diamond cubic Si [Fd-3m, #227], nearest-neighbor B_{Si}–Se_{Si} pair, charge +1, atom: Si with 3 Si at 2.35 to 2.36 Å and 1 Se at 2.50 Å, 2.5 Å from the defect; r2SCAN ΔSCF (remark: such values missed their lab check; one k-point can split like atoms by about 0.3 eV; the frozen core may make Si's shifts 10 to 20% too large); initial-state contribution to the Si 2p core-level shift relative to the perfect crystal 1.20 eV